Computed values

crystal; symmetry; system; functional; remark; result
ZrPd2Au; I4/mmm; (100) surface, 8.1 Å film; GGA-PBEsol; -; vacuum work function 4.36 eV
Al1 Ga4 In1 Sb6; Pm; substitutional Ge impurity at the Al site (Ge_{Al}), 1 in every 4 substituted; r²SCAN+SOC; doubtful: it includes the strain energy of another functional's geometry; substitutional energy 1.19 eV
Br3 Cs1 Zn1(001) surface; C2/m; 11.6 Å thick layer; HSE; -; electron affinity χ 1.96 eV
Co7 Rh4 Ru3; P3m1; -; r²SCAN; doubtful: it includes the strain energy of another functional's geometry; formation energy from the elements 0.10 eV atom⁻¹
Nb1 Ta2 Ti5; Fmm2; neutral vacancy on the Ti sublattice (V_{Ti}) (site 1 of 3), pure-element reservoirs, 32-atom supercell; r²SCAN+SOC; doubtful: it includes the strain energy of another functional's geometry; formation enthalpy 2.38 eV
Ca3 Ge2 In3 Pd1; P31m; substitutional Si impurity at the Ge site (Si_{Ge}), 1 in every 6 substituted; HSE; doubtful: the k-mesh, or the interpolation on it, may be too coarse; N(E) within ~0.4 eV of EF 0.256 states/eV per atom
Ag1 In1 Se3 Zn1(010) surface; Cm; 8.3 Å thick layer; BEEF-vdW; -; electron affinity χ 4.57 eV
Bi3 Se3 Te1(010) surface; P21/m; 6.1 Å thick layer; r²SCAN; -; surface energy 0.31 J m-2
Ag2 Al2 Sr1(110) surface; P4/nmm; 4.4 Å thick layer; HSE12s; doubtful: it includes the strain energy of another functional's geometry; surface energy 0.84 J m-2
Au1 In3 Pd12; P4/mmm; neutral vacancy on the Pd sublattice (V_{Pd}) (site 3 of 5), 32-atom supercell; r²SCAN; -; N(E) within ~0.4 eV of EF 0.738 states/eV per atom
Ac1 As1 Li3 P1; C2/m; -; PET-OMat-S (machine-learned potential); -; bulk modulus 51 GPa
ZrGeO4; I41/a; (101) surface, 8.8 Å film; DFT-LDA; -; electron affinity χ 2.99 eV